Simulation summary

## WMoSe4 (Pmma), sheet, 2 layers
PBE+D3(BJ) results
cleaving energy: 0.59 J/m^2

## tetragonal CuNi (No. 129)
PBEsol results
mean atomic volume: 10.9 Å3/atom

## rhombohedral ordered In0.5Ga0.5S (No. 160), nanosheet, 2 layers
LDA results
remark: doubtful
VBM depth below vacuum: 6.43 eV

## HfTi2C3 (P-3m1), W substituting for Ti, 25% W
PBE results
average DOS within approximately ±0.4 eV of the Fermi level: 0.225 states/eV per atom

## HfS2, sheet
optB86b-vdW results
VBM depth below vacuum: 7.03 eV

## rhombohedral HgCdSSe (No. 160), (11-20) surface plane, 8.5 Å film
Stillinger-Weber (force field) results
surface energy: 0.72 J/m^2

## monoclinic SnHfSr2O6 (No. 12), fluorine replacing oxygen (F_O) (3-fold site), 4.17% F
r2SCAN results
remark: doubtful
total spin magnetic moment of the cell: 0.111 μ_B
largest local magnetic moment (spin contribution): 0.015 μ_B

## trigonal Ti2HfBa3O9 (No. 164)
PBE results
remark: doubtful
harmonic average of the effective mass of holes over crystal directions: 1.196 m_e

## monoclinic GaAl2InSe6 (No. 8), nanosheet, 2 layers
PBE+D3 results
remark: doubtful
electron affinity: 5.35 eV

## rhombohedral TiBeCTe (No. 160), (11-20) surface plane, 5.0 Å film
PET-MAD-S 1.6 (machine-learned potential) results
remark: doubtful: the cells may differ in a second way, such as a distortion that only some of them made, so their differences needn't come from the stated change
surface energy: -0.25 J/m^2

## orthorhombic Pb4Pt (No. 68), (001) surface plane, 6.7 Å film
PBEsol results
avg. NN distance rNN: 2.724 Å
film thickness (nucleus to nucleus): 5.191 Å
shortest interatomic contact: 2.689 Å

## orthorhombic AuZnGe2 (No. 31), (100) surface plane, 4.0 Å film
revPBE results
workfunction: 4.06 eV